Calculated properties

Task: estimate the r2SCAN shifted to the HSE06 gap result for Ag2(NO3)Br (Pnma).
Answer: refractive index along the a axis at 589 nm 2.01, n (E ∥ b, λ = 589 nm) 2.14 and nc(589 nm) 1.98

Q: What does r2SCAN meta-GGA give for Ba2Ag7In (P-4m2)?
A: The average Bader volume of Ba is 28.2 Å³, the average Bader volume of Ag is 24.6 Å³ and the average Bader volume of In is 25.8 Å³.

Q: What does r2SCAN meta-GGA give for Ba4RhO6 (I4/mmm)?
A: The unscreened free-carrier plasma energy ħω_p is 1.98 eV, the lowest of the three principal unscreened plasma energies is 0.04 eV, the lowest plasmon energy ħω_pl is 1.01 eV, the onset of interband transitions is 1.45 eV, the above-plasmon transparency window width is 0.44 eV and the absorptance averaged over the solar spectrum in the opaque limit is 80 %.

Q: What does r2SCAN meta-GGA give for Sr2PtAuAl4 (Amm2)?
A: The shear modulus is 38.5 GPa, the Young's modulus of elasticity is 95.4 GPa, the Poisson coefficient is 0.24, the mass density is 6.18 g/cc, the bulk modulus (K) is 58.1 GPa and the elastic anisotropy (universal index) is 0.67.